First-principles data

At the RPBE level, Cl diffusion along the coincidence interface of Cu(111) with C-terminated 3C-SiC(-1-1-1) (13:9 lattice match, 13.9° rotation, strains of -1.4% and -1.4% in SiC) (remark: the same calculation in r2SCAN missed its lab check; an idealized interface) shows a migration barrier of the Cl_Cu–V_Cu complex in the [-101] direction of 1.49 eV and a migration barrier of the Cl_Cu–V_Cu complex in the [1-21] direction of 1.49 eV.